Calculated properties

formula & symmetry & system & functional & remark & result \\
\hline
CuCo & P$\bar{6}$m2 & - & LDA & - & DOS near E$_{F}$ (about ±0.2 eV) 1.158 states/eV per atom; Fermi velocity averaged over the Fermi surface 2.826 10⁵ m/s; near-E$_{F}$ spin polarization -64.04 %; largest local spin magnetic moment μ$_{spin}$ 1.416 μB \\
Pb$_{2}$SnSiCGe$_{3}$ & Amm2 & (010) slab, d$_{slab}$ = 20.7 Å & GGA-PBE & - & DOS near E$_{F}$ (about ±0.2 eV) 0.289 states/eV per atom \\
GaCu$_{3}$ & P6$_{3}$/mmc & (0001) slab, d$_{slab}$ = 4.3 Å & WC+SOC & doubtful & DOS near E$_{F}$ (about ±0.2 eV) 0.266 states/eV per atom \\
Ni$_{3}$Te$_{2}$ & P2$_{1}$/m & (100) slab, d$_{slab}$ = 12.2 Å & GGA-PBE & - & DOS near E$_{F}$ (about ±0.2 eV) 1.001 states/eV per atom \\
FeCo & Pm$\bar{3}$m & (110) slab, d$_{slab}$ = 11.9 Å & GGA-PBE & - & DOS near E$_{F}$ (about ±0.2 eV) 0.640 states/eV per atom; near-E$_{F}$ spin polarization -49.99 %; largest local spin magnetic moment μ$_{spin}$ 2.853 μB \\
SnTiS$_{4}$ & P2/m & - & PBE+D3(BJ) & - & DOS near E$_{F}$ (about ±0.2 eV) 0.160 states/eV per atom \\
WNb & Cmmm & - & GGA-PBEsol & - & DOS near E$_{F}$ (about ±0.2 eV) 0.597 states/eV per atom; Fermi velocity averaged over the Fermi surface 7.687 10⁵ m/s \\
Al$_{9}$Nb$_{2}$Ta & Immm & (001) slab, d$_{slab}$ = 5.7 Å & WC & - & DOS near E$_{F}$ (about ±0.2 eV) 0.671 states/eV per atom \\
NaCl-type HfC & - & (001) slab, d$_{slab}$ = 7.0 Å & GGA-PBEsol & - & DOS near E$_{F}$ (about ±0.2 eV) 0.172 states/eV per atom \\
NiCoHfSi$_{2}$ & I$\bar{4}$m2 & (100) slab, d$_{slab}$ = 5.6 Å & GGA-PBE & - & DOS near E$_{F}$ (about ±0.2 eV) 0.959 states/eV per atom; near-E$_{F}$ spin polarization -3.98 %; largest local spin magnetic moment μ$_{spin}$ 0.186 μB \\
CrCdTe$_{2}$ & R3m & (010) slab, d$_{slab}$ = 8.9 Å & GGA-PBEsol & - & DOS near E$_{F}$ (about ±0.2 eV) 0.306 states/eV per atom; near-E$_{F}$ spin polarization 56.42 %; largest local spin magnetic moment μ$_{spin}$ 3.254 μB \\
dhcp Pd & - & (0001) slab, d$_{slab}$ = 11.3 Å & GGA-PBEsol & - & DOS near E$_{F}$ (about ±0.2 eV) 2.201 states/eV per atom \\
Ni2InSb & Pmn21 & (100) surface, 3.8 Å film & GGA-PBEsol & - & DOS near E$_{F}$ (about ±0.2 eV) 0.729 states/eV per atom \\
B2 NiBe & - & (110) slab, d$_{slab}$ = 11.0 Å & LDA & - & DOS near E$_{F}$ (about ±0.2 eV) 0.405 states/eV per atom \\
Al$_{5}$Ni$_{2}$IrRu$_{2}$ & P4mm & (110) slab, d$_{slab}$ = 6.3 Å & GGA-PBE & - & DOS near E$_{F}$ (about ±0.2 eV) 0.604 states/eV per atom \\
ZrTe$_{2}$ & P$\bar{3}$m1 & sheet, N = 2 layers & PBE+D3(BJ) & - & DOS near E$_{F}$ (about ±0.2 eV) 0.320 states/eV per atom \\
WGe$_{2}$ & I4/mmm & (101) slab, d$_{slab}$ = 9.3 Å & r²SCAN & - & DOS near E$_{F}$ (about ±0.2 eV) 0.382 states/eV per atom \\
CuAgZr$_{4}$ & C2/m & - & LDA & - & DOS near E$_{F}$ (about ±0.2 eV) 0.668 states/eV per atom \\
TiCoNiSi2 & I-4m2 & - & LDA & - & DOS near E$_{F}$ (about ±0.2 eV) 0.761 states/eV per atom \\
ThCu2Si2 & P4/nmm & (100) surface, 8.2 Å film & r2SCAN+SOC & - & DOS near E$_{F}$ (about ±0.2 eV) 0.437 states/eV per atom \\
RhCo & R-3m & (11-20) surface, 5.2 Å film & GGA-PBE & - & DOS near E$_{F}$ (about ±0.2 eV) 1.278 states/eV per atom; near-E$_{F}$ spin polarization -36.57 %; largest local spin magnetic moment μ$_{spin}$ 2.068 μB \\
delta′-Ti$_{2}$N & I4$_{1}$/amd & (100) slab, d$_{slab}$ = 4.1 Å & AM05 & - & DOS near E$_{F}$ (about ±0.2 eV) 0.556 states/eV per atom \\
B2 W$_{0.5}$Mo$_{0.5}$ & - & (110) slab, d$_{slab}$ = 9.0 Å & GGA-PBE & - & DOS near E$_{F}$ (about ±0.2 eV) 0.879 states/eV per atom \\
Al$_{2}$RuNb & I$\bar{4}$m2 & (100) slab, d$_{slab}$ = 5.9 Å & GGA-PBEsol & - & DOS near E$_{F}$ (about ±0.2 eV) 0.588 states/eV per atom \\